La2Pd4GeSb3 in #115 was studied in GGA-PBEsol (remark: without LO-TO splitting), where its maximum zone-center phonon frequency (no LO-TO splitting) equals 218 cm^-1.